Simulation summary

Task: estimate the r2SCAN result for B2H8Mn [I4_1/acd].
Answer: elastic modulus c11 47.8 GPa, elastic modulus c12 12.0 GPa, elastic modulus c13 29.6 GPa, elastic modulus c33 55.9 GPa, elastic modulus c44 16.9 GPa and elastic modulus c66 7.9 GPa